According to r²SCAN+rVV10, SrGe2Br3Cl3 (Cm, monoclinic) (remark: doubtful: the cell and its end members may not have kept one structure) has an energy of mixing from SrGe2Br6 and SrGe2Cl6 in the C2/m structure of 0.680 meV/atom.
According to SCAN+rVV10, SrGe2Br5Cl (Cm, monoclinic) (remark: doubtful: the cell and its end members may not have kept one structure) has an energy of mixing from SrGe2Br6 and SrGe2Cl6 in the C2/m structure of 6.400 meV/atom.